r2SCAN run on HfZn2Sn in P4/mmm finished: Hf 5d orbital occupancy per atom = 3.9, centre of gravity of the occupied Hf 5d states with respect to the Fermi energy = -2.63 eV, Zn 3d orbital occupancy per atom = 9.9, centre of gravity of the occupied Zn 3d states with respect to the Fermi energy = -7.89 eV, Sn 5s orbital occupancy per atom = 1.4, centre of gravity of the occupied Sn 5s states with respect to the Fermi energy = -8.67 eV
r2SCAN run on tetragonal Sc3ZrCu2 in P4/mmm, No. 123 finished: Sc 3d orbital occupancy per atom = 1.9, centre of gravity of the occupied Sc 3d states with respect to the Fermi energy = -1.56 eV, Zr 4d orbital occupancy per atom = 3.3, centre of gravity of the occupied Zr 4d states with respect to the Fermi energy = -1.00 eV, Cu 3d orbital occupancy per atom = 9.7, centre of gravity of the occupied Cu 3d states with respect to the Fermi energy = -3.36 eV
r2SCAN run on NiRhPtZn in F-43m finished: Ni 3d orbital occupancy per atom = 8.7, centre of gravity of the occupied Ni 3d states with respect to the Fermi energy = -2.34 eV, Rh 4d orbital occupancy per atom = 8.5, centre of gravity of the occupied Rh 4d states with respect to the Fermi energy = -2.62 eV, Pt 5d orbital occupancy per atom = 9.2, centre of gravity of the occupied Pt 5d states with respect to the Fermi energy = -3.65 eV
r2SCAN+rVV10 run on orthorhombic K4OBrCl in Cmcm, No. 63 finished: K 3p orbital occupancy per atom = 6.0, occupied K 3p band center relative to the valence band maximum = -14.23 eV, O 2p orbital occupancy per atom = 5.4, occupied O 2p band center relative to the valence band maximum = -0.56 eV, Br 4p orbital occupancy per atom = 5.7, occupied Br 4p band center relative to the valence band maximum = -4.11 eV
r2SCAN run on monoclinic Ac2MgSnS6 in P21/c, No. 14 finished: S 3p orbital occupancy per atom = 4.8, occupied S 3p band center relative to the valence band maximum = -1.70 eV
r2SCAN run on orthorhombic TbFe6Sn6 in Cmcm, No. 63 finished: Tb 5d orbital occupancy per atom = 2.6, centre of gravity of the occupied Tb 5d states with respect to the Fermi energy = -2.92 eV, Fe 3d orbital occupancy per atom = 6.8, centre of gravity of the occupied Fe 3d states with respect to the Fermi energy = -2.87 eV, Sn 5s orbital occupancy per atom = 1.4, centre of gravity of the occupied Sn 5s states with respect to the Fermi energy = -8.08 eV
r2SCAN run on W2MoAl in P42/mmc finished: W 5d orbital occupancy per atom = 5.0, centre of gravity of the occupied W 5d states with respect to the Fermi energy = -2.93 eV, Mo 4d orbital occupancy per atom = 5.3, centre of gravity of the occupied Mo 4d states with respect to the Fermi energy = -2.85 eV, Al 3p orbital occupancy per atom = 2.3, centre of gravity of the occupied Al 3p states with respect to the Fermi energy = -3.65 eV
r2SCAN run on tetragonal Fe3Ni12Ga in P4/mmm, No. 123 finished: Ga 4p orbital occupancy per atom = 2.6, centre of gravity of the occupied Ga 4p states with respect to the Fermi energy = -4.43 eV
r2SCAN run on Pd12Pt5Au in C2/m finished: Pd 4d orbital occupancy per atom = 9.2, centre of gravity of the occupied Pd 4d states with respect to the Fermi energy = -2.66 eV, Pt 5d orbital occupancy per atom = 8.9, centre of gravity of the occupied Pt 5d states with respect to the Fermi energy = -3.00 eV, Au 5d orbital occupancy per atom = 9.7, centre of gravity of the occupied Au 5d states with respect to the Fermi energy = -4.17 eV
r2SCAN+rVV10 run on NaBaTaS4 in P21/c finished: Ba 5p orbital occupancy per atom = 6.0, occupied Ba 5p band center relative to the valence band maximum = -11.63 eV, Ta 5d orbital occupancy per atom = 3.7, S 3p orbital occupancy per atom = 4.8, occupied S 3p band center relative to the valence band maximum = -1.60 eV
r2SCAN run on tetragonal TiV2 in I4/mmm, No. 139 finished: Ti 3d orbital occupancy per atom = 3.0, centre of gravity of the occupied Ti 3d states with respect to the Fermi energy = -1.43 eV, V 3d orbital occupancy per atom = 3.9, centre of gravity of the occupied V 3d states with respect to the Fermi energy = -1.58 eV
r2SCAN run on tetragonal NbRhPdPt in I-4m2, No. 119 finished: Nb 4d orbital occupancy per atom = 4.0, centre of gravity of the occupied Nb 4d states with respect to the Fermi energy = -3.11 eV, Rh 4d orbital occupancy per atom = 8.3, centre of gravity of the occupied Rh 4d states with respect to the Fermi energy = -2.57 eV, Pd 4d orbital occupancy per atom = 9.2, centre of gravity of the occupied Pd 4d states with respect to the Fermi energy = -3.42 eV
r2SCAN run on tetragonal BaPdAlSi2 in I-4m2, No. 119 finished: Ba 5p orbital occupancy per atom = 5.9, centre of gravity of the occupied Ba 5p states with respect to the Fermi energy = -13.12 eV, Pd 4d orbital occupancy per atom = 9.3, centre of gravity of the occupied Pd 4d states with respect to the Fermi energy = -3.40 eV, Al 3p orbital occupancy per atom = 2.2, centre of gravity of the occupied Al 3p states with respect to the Fermi energy = -4.33 eV
r2SCAN run on Cu2ZrTe2Se in C2/m finished: Te 5p orbital occupancy per atom = 4.5, occupied Te 5p band center relative to the valence band maximum = -3.26 eV, Se 4p orbital occupancy per atom = 4.6, occupied Se 4p band center relative to the valence band maximum = -3.78 eV
r2SCAN+U run on trigonal LaNiNpO6 in P-31c, No. 163 finished: La 5d orbital occupancy per atom = 1.0, occupied La 5d band center relative to the valence band maximum = -2.95 eV, La 4f orbital occupancy per atom = 0.2, occupied La 4f band center relative to the valence band maximum = -1.90 eV, Ni 3d orbital occupancy per atom = 8.2, occupied Ni 3d band center relative to the valence band maximum = -2.60 eV
r2SCAN run on orthorhombic CaMg2In in Pmmn, No. 59 finished: In 5s orbital occupancy per atom = 1.6, centre of gravity of the occupied In 5s states with respect to the Fermi energy = -5.69 eV, In 5p orbital occupancy per atom = 3.9, centre of gravity of the occupied In 5p states with respect to the Fermi energy = -1.93 eV
r2SCAN run on triclinic Cu2ZnSnSeS3 in P1, No. 1 finished: Cu 3d orbital occupancy per atom = 9.8, occupied Cu 3d band center relative to the valence band maximum = -1.88 eV, Zn 3d orbital occupancy per atom = 10, occupied Zn 3d band center relative to the valence band maximum = -7.38 eV, Sn 5s orbital occupancy per atom = 1.3, occupied Sn 5s band center relative to the valence band maximum = -9.01 eV
r2SCAN run on orthorhombic La3Pd6Sn5 in Pmmn, No. 59 finished: La 5d orbital occupancy per atom = 2.1, centre of gravity of the occupied La 5d states with respect to the Fermi energy = -2.43 eV, La 4f orbital occupancy per atom = 0.2, centre of gravity of the occupied La 4f states with respect to the Fermi energy = -1.86 eV, Pd 4d orbital occupancy per atom = 9.3, centre of gravity of the occupied Pd 4d states with respect to the Fermi energy = -3.09 eV
r2SCAN+rVV10 run on Pb7Bi4Se13 in C2/m finished: Se 4p orbital occupancy per atom = 4.6, occupied Se 4p band center relative to the valence band maximum = -2.29 eV
r2SCAN+rVV10 run on monoclinic C21H16Cl2O in C2/c, No. 15 finished: C 2p orbital occupancy per atom = 2.8, occupied C 2p band center relative to the valence band maximum = -5.04 eV, H 1s orbital occupancy per atom = 0.7, occupied H 1s band center relative to the valence band maximum = -5.64 eV, O 2p orbital occupancy per atom = 4.6, occupied O 2p band center relative to the valence band maximum = -2.76 eV
r2SCAN run on monoclinic PdAg2Ga8 in C2/m, No. 12 finished: Ga 4p orbital occupancy per atom = 2.0, centre of gravity of the occupied Ga 4p states with respect to the Fermi energy = -4.08 eV
r2SCAN run on CePu2PN5 in I4/mcm finished: Pu 5f orbital occupancy per atom = 5.1, centre of gravity of the occupied Pu 5f states with respect to the Fermi energy = -1.39 eV, P 3p orbital occupancy per atom = 1.1, centre of gravity of the occupied P 3p states with respect to the Fermi energy = -6.53 eV, N 2p orbital occupancy per atom = 4.0, centre of gravity of the occupied N 2p states with respect to the Fermi energy = -3.89 eV
r2SCAN run on strontium hexagallate magnetoplumbite finished: Ga 4s orbital occupancy per atom = 0.5, occupied Ga 4s band center relative to the valence band maximum = -5.87 eV, Ga 4p orbital occupancy per atom = 0.7, occupied Ga 4p band center relative to the valence band maximum = -3.73 eV, O 2p orbital occupancy per atom = 5.0, occupied O 2p band center relative to the valence band maximum = -2.59 eV
r2SCAN run on tetragonal ScPd6Sn in P4/mmm, No. 123 finished: Sc 3d orbital occupancy per atom = 1.7, centre of gravity of the occupied Sc 3d states with respect to the Fermi energy = -2.66 eV, Pd 4d orbital occupancy per atom = 9.4, centre of gravity of the occupied Pd 4d states with respect to the Fermi energy = -2.79 eV, Sn 5s orbital occupancy per atom = 1.4, centre of gravity of the occupied Sn 5s states with respect to the Fermi energy = -7.64 eV
r2SCAN run on La2Au4GeBi in P-3m1 finished: Bi 6p orbital occupancy per atom = 3.6, centre of gravity of the occupied Bi 6p states with respect to the Fermi energy = -2.82 eV
r2SCAN run on β-ThNi2P2 finished: Th 6d orbital occupancy per atom = 2.9, Th 5f orbital occupancy per atom = 0.7, centre of gravity of the occupied Th 5f states with respect to the Fermi energy = -2.42 eV, Ni 3d orbital occupancy per atom = 8.8, centre of gravity of the occupied Ni 3d states with respect to the Fermi energy = -2.67 eV, P 3p orbital occupancy per atom = 3.6
r2SCAN run on La12Ni5Al in Immm finished: La 5d orbital occupancy per atom = 2.3, centre of gravity of the occupied La 5d states with respect to the Fermi energy = -1.51 eV, La 4f orbital occupancy per atom = 0.2, centre of gravity of the occupied La 4f states with respect to the Fermi energy = -1.37 eV, Ni 3d orbital occupancy per atom = 8.8, centre of gravity of the occupied Ni 3d states with respect to the Fermi energy = -2.16 eV
r2SCAN+rVV10 run on triclinic C16H28CoN10O10 in P-1, No. 2 finished: N 2p orbital occupancy per atom = 3.0, occupied N 2p band center relative to the valence band maximum = -5.61 eV, H 1s orbital occupancy per atom = 0.5, occupied H 1s band center relative to the valence band maximum = -7.85 eV
r2SCAN run on tetragonal Cs3HgH5 in I4/mcm, No. 140 finished: Cs 5p orbital occupancy per atom = 6.0, occupied Cs 5p band center relative to the valence band maximum = -8.58 eV, Hg 5d orbital occupancy per atom = 9.9, occupied Hg 5d band center relative to the valence band maximum = -6.51 eV, H 1s orbital occupancy per atom = 1.6, occupied H 1s band center relative to the valence band maximum = -1.97 eV
r2SCAN run on cubic NbV2W in Fm-3m, No. 225 finished: Nb 4d orbital occupancy per atom = 4.4, centre of gravity of the occupied Nb 4d states with respect to the Fermi energy = -1.94 eV, V 3d orbital occupancy per atom = 3.9, centre of gravity of the occupied V 3d states with respect to the Fermi energy = -1.39 eV, W 5d orbital occupancy per atom = 5.0, centre of gravity of the occupied W 5d states with respect to the Fermi energy = -2.03 eV
r2SCAN+U run on Ba2NbWO6 in Fm-3m finished: Ba 5p orbital occupancy per atom = 5.9, occupied Ba 5p band center relative to the valence band maximum = -12.97 eV, Nb 4d orbital occupancy per atom = 2.6, occupied Nb 4d band center relative to the valence band maximum = -5.73 eV, W 5d orbital occupancy per atom = 3.9, occupied W 5d band center relative to the valence band maximum = -3.56 eV
r2SCAN run on triclinic BaRe2O8·H2O in P-1, No. 2 finished: Ba 5p orbital occupancy per atom = 5.9, occupied Ba 5p band center relative to the valence band maximum = -9.46 eV, Re 5d orbital occupancy per atom = 3.9, occupied Re 5d band center relative to the valence band maximum = -4.02 eV, O 2p orbital occupancy per atom = 4.8, occupied O 2p band center relative to the valence band maximum = -1.95 eV